Q: What does PET-MAD-S 1.6 (machine-learned potential) give for KSbSeTe (R3m)?
A: The E_form is -0.70 eV/atom.

Task: estimate the PBEsol result for Br5ClGeTl2 (I4mm, No. 107).
Answer: E_form -0.81 eV/atom

Task: estimate the r2SCAN-L result for CsRb2TcO4 (I-4).
Answer: E_form -1.69 eV/atom

Q: What does r²SCAN give for Co4In3Zn (P4/mmm, No. 123)?
A: The E_form is 0.22 eV/atom.

Task: estimate the vdW-DF-C09 result for Tl2CuAuI6 (I4/mmm).
Answer: E_form -0.63 eV/atom

Task: estimate the MS-B86bl result for MgZrPdCd (F-43m).
Answer: E_form -0.44 eV/atom

Q: What does PBEsol give for Cs2HfO3 (Cmcm, No. 63)?
A: The E_form is -2.53 eV/atom.

Q: What does r2SCAN+rVV10 give for Al8Ni3Rh3Ru2 (P4mm, No. 99)?
A: The E_form is -0.89 eV/atom.